First-principles data

When the reaction of Si(OSiH3)2F–OSiH3 (model compound for SiO2) with H3PO4 and the H3O⁺ ion that cleaves the Si–O linkage in water (associative mechanism, 3 additional explicit waters, preformed etchant complex at 1 mol/L) is calculated with ωB97M-V/SMD//B3LYP-D4 (remark: this method missed its lab check), the electronic energy of the reactant complex relative to the separated reactants is -48.0 kJ/mol, the electronic energy of the first transition state relative to the separated reactants (Si-O forms) is -23.9 kJ/mol, the electronic energy of the first intermediate relative to the separated reactants (adduct) is -32.7 kJ/mol, the electronic energy of the second transition state relative to the separated reactants (H transfer) is -7.8 kJ/mol, the electronic energy of the second intermediate relative to the separated reactants (adduct) is -12.6 kJ/mol and the electronic energy of the third transition state relative to the separated reactants (Si-O breaks) is -9.2 kJ/mol. We ran ωB97M-V/SMD//B3LYP-D4 on the aqueous cleavage of the Sn-O bond of Sn(OH)3-OIn(OH)2(H2O) (a cluster model of an oxide of In, Ga, Zn or Sn, such as IGZO or ITO) by oxalic acid (3 additional explicit H₂O, etchant at 1 mol L⁻¹, path starting with binding of the new group at the metal center) (remark: this method missed its lab check; includes the metal's uptake of water; the metal may hold too few waters; forms with a further bridge, which can be much lower, were left out) and found that its electronic energy of the reactant complex relative to the separated reactants is -94.5 kJ/mol, its electronic energy of the intermediate relative to the separated reactants (with the bond whole and a new group other than water on the metal) is -138.3 kJ/mol, its electronic energy of the second transition state relative to the separated reactants (Sn-O breaks) is -75.9 kJ/mol and its electronic energy of the product complex relative to the separated reactants is -91.0 kJ/mol. We ran ωB97M-V/SMD//B3LYP-D4 on the aqueous cleavage of the Si-O bond of Si(OH)3-OSi(OH)3 (a cluster model of SiO2) by acid hydrolysis with H3O⁺ (4 further explicit waters, etchant at 1 mol/L, associative path) (remark: this method missed its lab check; probably too high, as the hydronium must stay beside the bond) and found that its electronic energy of the reactant complex relative to the separated reactants is -57.9 kJ/mol, its electronic energy of the first transition state relative to the separated reactants (Si-O forms) is -11.2 kJ/mol, its electronic energy of the first intermediate relative to the separated reactants (adduct) is -17.2 kJ/mol, its electronic energy of the second transition state relative to the separated reactants (H transfer) is 6.2 kJ/mol, its electronic energy of the second intermediate relative to the separated reactants (adduct) is 5.4 kJ/mol and its electronic energy of the third intermediate relative to the separated reactants (adduct) is 4.2 kJ/mol. We ran ωB97M-V/SMD//B3LYP-D4 on the aqueous cleavage of the Si-H bond of Si(BH3⁻)(SiH3)(OH)-H (a cluster model of silicon with boron) by water (microsolvated by 3 additional waters, in pure water, direct adduct-free channel) (remark: this method missed its lab check) and found that its electronic energy of the reactant complex relative to the separated reactants is -33.5 kJ/mol, its electronic energy of the transition state relative to the separated reactants (Si-O forms, Si-H breaks and 3 H transfers) is 109.2 kJ/mol and its electronic energy of the product complex relative to the separated reactants is -81.7 kJ/mol. We ran ωB97M-V/SMD//B3LYP-D4 on the aqueous oxidation of the In-Sb bond of In(OH)2(H2O)-SbH2 (a cluster model of InSb) by H2O2 (3 further explicit waters, etchant at 1 mol/L, multistep oxidation) (remark: this method missed its lab check; includes the metal's uptake of water; the metal may hold too few waters) and found that its electronic energy of the reactant complex relative to the separated reactants is -79.5 kJ/mol, its electronic energy of the first transition state relative to the separated reactants (In-O forms and 2 H transfers) is -28.6 kJ/mol, its electronic energy of the intermediate relative to the separated reactants (with the bond whole and a new group other than water on the metal) is -78.3 kJ/mol and its electronic energy of the product complex relative to the separated reactants is -358.9 kJ/mol. When Si–F hydrolysis of Si(OH)2F-F (aqueous, HF-assisted) (associative pathway, 3 additional explicit waters, etchant concentration 1 mol/L) is calculated with ωB97M-V/SMD//B3LYP-D4 (remark: this method missed its lab check), the electronic energy of the reactant complex relative to the separated reactants is -42.4 kJ/mol, the electronic energy of the first transition state relative to the separated reactants (Si-O forms and H transfer) is -27.5 kJ/mol, the electronic energy of the intermediate relative to the separated reactants (adduct) is -44.3 kJ/mol, the electronic energy of the second transition state relative to the separated reactants (Si-F breaks and 4 H transfers) is 3.7 kJ/mol and the electronic energy of the product complex relative to the separated reactants is -21.2 kJ/mol. We ran ωB97M-V/SMD//B3LYP-D4 on the aqueous cleavage of the Hf-O bond of Hf(OH)3-OTi(OH)3 (a cluster model of doped or mixed HfO2) by F⁻ (3 further explicit waters, etchant at 1 mol/L, a path on which the metal first binds the new group) (remark: this method missed its lab check; includes the metal's uptake of water; the metal may hold too few waters; forms with a further bridge, which can be much lower, were left out) and found that its electronic energy of the reactant complex relative to the separated reactants is -141.2 kJ/mol, its electronic energy of the first transition state relative to the separated reactants (Hf-F forms) is -99.1 kJ/mol, its electronic energy of the first intermediate relative to the separated reactants (with the bond whole and a new group other than water on the metal) is -169.3 kJ/mol, its electronic energy of the second transition state relative to the separated reactants (H transfer) is -114.8 kJ/mol, its electronic energy of the second intermediate relative to the separated reactants (with the bond whole and a new group other than water on the metal) is -153.0 kJ/mol and its electronic energy of the third transition state relative to the separated reactants (Hf-O breaks) is -101.4 kJ/mol. We ran ωB97M-V/SMD//B3LYP-D4 on hydrolytic cleavage of the germanium–oxygen bond of the GeO2 model compound Ge(OH)F2-OGe(OH)3 by H2O in an aqueous medium (associative reaction in pure water with 3 more waters included explicitly) (remark: this method missed its lab check) and found that its electronic energy of the reactant complex relative to the separated reactants is -55.4 kJ/mol, its electronic energy of the first transition state relative to the separated reactants (Ge-O forms) is -51.6 kJ/mol, its electronic energy of the first intermediate relative to the separated reactants (adduct) is -81.0 kJ/mol, its electronic energy of the second transition state relative to the separated reactants (Ge-O forms) is -54.7 kJ/mol, its electronic energy of the second intermediate relative to the separated reactants (adduct) is -81.1 kJ/mol and its electronic energy of the third transition state relative to the separated reactants (H transfer) is -61.9 kJ/mol.